Calculated properties

Q: What does PBEsol give for ordered Mg₀.₄Zn₀.₆O (Imm2, no. 44) (uniaxial strain ε = -3% along [100])?
A: The longest O–neighbour distance in the first coordination sphere is 1.977 Å and the average transverse strain is 1.069 %.

Task: estimate the LDA result for Sr2ZnWO6 (P21/c) (+2% biaxial strain in the (001) plane).
Answer: longest O–neighbour distance in the first coordination sphere 2.134 Å and strain along the (001) plane normal -2.025 %

Task: estimate the PBEsol result for BaSrHfTiO6 (Pmmm) (-1% uniaxial strain along [001]).
Answer: longest O–neighbour distance in the first coordination sphere 2.062 Å and average transverse strain 0.256 %

Task: estimate the PBE result for In₂V₂O₃S₃ (C2, no. 5) ((001)-plane biaxial strain: -0.8%).
Answer: longest O–neighbour distance in the first coordination sphere 2.143 Å and strain along the (001) plane normal 0.678 %

Task: estimate the LDA result for PbGeO₃ (Cm, no. 8) (uniaxial strain ε = +1% along [100]).
Answer: longest O–neighbour distance in the first coordination sphere 2.156 Å and average transverse strain -0.078 %

Task: estimate the PBEsol result for ordered Ga₁.₅Al₀.₅O₃ (Cm, no. 8) ((010)-plane biaxial strain: -1%).
Answer: longest O–neighbour distance in the first coordination sphere 2.064 Å and strain along the (010) plane normal 0.576 %

Task: estimate the r2SCAN result for Pb₃TiZr₂O₉ (Cmmm, no. 65) (at 3 gigapascals).
Answer: longest O–neighbour distance in the first coordination sphere 2.167 Å and volumetric strain -1.762 %

Task: estimate the PBE result for ordered Hf₀.₅Zr₀.₅O₂ (Pc, no. 7) ((100)-plane biaxial strain: -0.75%).
Answer: longest O–neighbour distance in the first coordination sphere 2.266 Å and strain along the (100) plane normal 0.560 %

Task: estimate the PBEsol result for MgSn₂O₅ (Cmcm, no. 63) (uniaxial strain ε = +1% along [010]).
Answer: longest O–neighbour distance in the first coordination sphere 2.244 Å and average transverse strain -0.287 %

Q: What does PBE give for ScLuAl₂O₆ (Pmma, no. 51)?
A: The longest O–neighbour distance in the first coordination sphere is 2.138 Å.

Task: estimate the PBE result for LuScTa₂O₈ (P2, no. 3) ((001)-plane biaxial strain: +0.8%).
Answer: longest O–neighbour distance in the first coordination sphere 2.291 Å and strain along the (001) plane normal -0.661 %

Q: What does PBEsol give for orthorhombic LaTiO₃ ((001)-plane biaxial strain: +1.5%)?
A: The longest O–neighbour distance in the first coordination sphere is 2.016 Å and the strain along the (001) plane normal is -1.542 %.

Task: estimate the PBEsol result for Pb2ZrTiO6 (Pmm2).
Answer: longest O–neighbour distance in the first coordination sphere 2.101 Å

Task: estimate the PBEsol result for Ti₂N₂O (Cmc2₁, no. 36) (uniaxial strain ε = +1% along [100]).
Answer: longest O–neighbour distance in the first coordination sphere 1.815 Å and average transverse strain -0.440 %

Q: What does PBE give for Al2TaNbO8 (Cm) (+2.4% biaxial strain in the (010) plane)?
A: The longest O–neighbour distance in the first coordination sphere is 2.262 Å and the strain along the (010) plane normal is -1.553 %.

Task: estimate the PBEsol result for ordered Sn₀.₅Si₀.₅O₂ (Cmmm, no. 65) ((001)-plane biaxial strain: -3%).
Answer: longest O–neighbour distance in the first coordination sphere 2.223 Å and strain along the (001) plane normal 2.253 %

Q: What does PBEsol give for Hf3WO8 (Pmmm) (+3% biaxial strain in the (001) plane)?
A: The longest O–neighbour distance in the first coordination sphere is 2.703 Å and the strain along the (001) plane normal is -2.941 %.

Q: What does PBE give for ordered Mg₀.₃₇₅Zn₀.₆₂₅O (Imm2, no. 44)?
A: The longest O–neighbour distance in the first coordination sphere is 2.058 Å.

Q: What does PBE give for delta-HAlO₂ (Pmn2₁, no. 31) (at 5 gigapascals)?
A: The longest O–neighbour distance in the first coordination sphere is 1.450 Å and the volumetric strain is -2.974 %.

Task: estimate the PBEsol result for ordered W₀.₅Mo₀.₅O₃ (P2₁, no. 4) (strained +2.25% in shear between [100] and [010]) (remark: doubtful).
Answer: longest O–neighbour distance in the first coordination sphere 1.912 Å

Q: What does LDA give for RhIr3O8 (Cmmm)?
A: The longest O–neighbour distance in the first coordination sphere is 1.982 Å.

Q: What does PBEsol give for WTiO₄ (Pnc2, no. 30)?
A: The longest O–neighbour distance in the first coordination sphere is 2.077 Å.

Task: estimate the PBE result for Ca₂WMoO₈ (C2, no. 5) ((010)-plane biaxial strain: +0.5%).
Answer: longest O–neighbour distance in the first coordination sphere 1.935 Å and strain along the (010) plane normal -0.718 %

Q: What does PBEsol give for orthorhombic La₂Ti₂O₇ (Cmc2₁, no. 36) (uniaxial strain ε = -2.4% along [010])?
A: The longest O–neighbour distance in the first coordination sphere is 1.986 Å and the average transverse strain is 0.464 %.

Q: What does PBE give for ordered Mg₀.₂₅Zn₀.₇₅O (Cm, no. 8) ((100)-plane biaxial strain: -3%)?
A: The longest O–neighbour distance in the first coordination sphere is 1.994 Å and the strain along the (100) plane normal is 2.706 %.

Task: estimate the PBE result for Pb₃ZrTi₂O₉ (Cmm2, no. 35).
Answer: longest O–neighbour distance in the first coordination sphere 2.103 Å

Q: What does PBE give for KRb₃Ni₂O₄ (Amm2, no. 38)?
A: The longest O–neighbour distance in the first coordination sphere is 1.702 Å.

Q: What does r2SCAN give for HfNbTi₂O₈ (Pmmm, no. 47)?
A: The longest O–neighbour distance in the first coordination sphere is 2.074 Å.

Q: What does PBEsol give for Cd₃Se₃O₁₀ (P2₁, no. 4) ((010)-plane biaxial strain: -1.5%)?
A: The longest O–neighbour distance in the first coordination sphere is 1.762 Å and the strain along the (010) plane normal is 1.166 %.

Task: estimate the rev-vdW-DF2 result for Pb₃SnO₄ (Pm, no. 6) ((001)-plane biaxial strain: +1%).
Answer: longest O–neighbour distance in the first coordination sphere 2.497 Å and strain along the (001) plane normal -0.506 %

Q: What does PBE give for ordered Mg₀.₈₇₅Zn₀.₁₂₅O (P2/m, no. 10) ((010)-plane biaxial strain: +3%)?
A: The longest O–neighbour distance in the first coordination sphere is 2.225 Å and the strain along the (010) plane normal is -1.204 %.

Q: What does PBEsol give for LaLuO3 (P21/m) (+2.4% biaxial strain in the (100) plane)?
A: The longest O–neighbour distance in the first coordination sphere is 2.628 Å and the strain along the (100) plane normal is -2.643 %.